Simulation summary

At the r2SCAN level, substitutional V on the W site in amorphous W₃₆Si₁₄N₅₀ (mean over sites) (remark: a learned potential made the glass) shows a QTAIM charge of V of 1.36 e, a Bader volume of V of 9.8 Å^3, a m_V of 0.8 Bohr magnetons and a shortest V–X distance (X = any atom) of 1.99 Å.